At the r2SCAN level, SnSiO4 in P63 shows a computed VBM–CBM gap of 3.61 eV.